Simulation summary

1. NbRu5RhAl5 in I-4m2: SevenNet-l3i5 (machine-learned potential) (remark: without LO-TO splitting) top optical phonon 345 cm-1
2. HfInSn in Cmcm: BEEF-vdW (remark: doubtful: it includes the strain energy of another functional's geometry) energy of formation -0.1 eV/atom
3. HfNb3O8 in R-3m, +1% biaxial strain in the (0001) plane: LDA density of states within about 0.4 eV of the Fermi level 0.705 states/eV per atom
4. TaPd in P4/nmm: PET-OMat-S (machine-learned potential) volume 17 Å³/atom
5. NbW5Mo in Fmm2, +0.75% biaxial strain in the (001) plane: PET-MAD-S 1.6 (machine-learned potential) energy relative to the unstrained cell 2.118 meV/atom, mean in-plane stress, positive in tension 2.785 GPa
6. WOs3 in Pmmn: MACE-MPA-0 (machine-learned potential) energy of formation -0.1 eV/atom
7. URhP2 in P4/nmm: r2SCAN density of states within about 0.2 eV of the Fermi level 0.917 states/eV per atom
8. AsNS2F6 in C2/m, at 8 GPa: r2SCAN+D3(BJ) volume 12 Å³/atom
9. Ti3Co5Al4 in Pmm2, +4.5% biaxial strain in the (010) plane: PET-OMat-S (machine-learned potential) volume 14 Å³/atom
10. Cu4Hg2SiGeS4Se4 in P1, at 8 GPa: PBEsol mean electron mass 0.31 m_e
11. Cd5PbS3Se3 in P3m1, on the lattice of Cd5HgS3Se3: PBEsol+D3(BJ) mean electron mass 0.20 m_e
12. WGa8 in I4/mmm: HSEsol volume 16 Å³/atom
13. InBi in P4/nmm, +0.8% biaxial strain in the (110) plane: HSE12 theoretical band gap 0.0 eV
14. Hf6CrSn2 in P-62m: LDA energy of formation -0.3 eV/atom
15. Al2GeSe in I-42d, -1.6% biaxial strain in the (001) plane: MS1 volume 23 Å³/atom
16. Pt2NiPdGe2 in P-4m2: r2SCAN energy of formation -0.4 eV/atom
17. Ba2In7Sn in P-4m2: PBEsol+D3(BJ) density of states within about 0.2 eV of the Fermi level 0.303 states/eV per atom
18. AsP3 in R3m, -2.25% biaxial strain in the (0001) plane: r2SCAN+D3(BJ) strain normal to the (0001) plane 20.01 %
19. SrAl2ZrO6 in R32: LAK (remark: doubtful) hole mass (harmonic mean over directions) 1.787 m_e
20. Sc2MnMoO6 in R3: BEEF-vdW (remark: doubtful: it includes the strain energy of another functional's geometry) energy of formation -2.6 eV/atom
21. TaZrAl4 in F-43m, on the lattice of HfZrAl4: PBEsol reflectance at 589 nm 53.66 %, refractive index at 589 nm 4.042, extinction coefficient at 589 nm 3.078, refractive index at 193 nm 1.284, extinction coefficient at 193 nm 2.787
22. Ti3SSe5 in Cm: LDA density of states within about 0.2 eV of the Fermi level 0.294 states/eV per atom
23. NbWCo9Cu in R3m: PBEsol density of states within about 0.4 eV of the Fermi level 1.075 states/eV per atom, spin polarisation near the Fermi level -44.08 %, shear modulus (Hill average) 108.7 GPa, Young's modulus (Hill average) 285.1 GPa, elastic constant C11 411.6 GPa, elastic constant C12 191.6 GPa
24. C12H24N2Te2 in P-1: evGW@r2SCAN theoretical smallest direct gap 3.696 eV